Simulation summary

With SevenNet-0 (machine-learned potential), we obtain for Cl6 Cs1 Na1 Rb1 Y1 (F-43m) (remark: doubtful: the cell and its end members may not have kept one structure) an enthalpy of mixing ΔH_mix from the Fm-3m end members Cs2NaYCl6 and Rb2NaYCl6 of 0.412 meV atom⁻¹.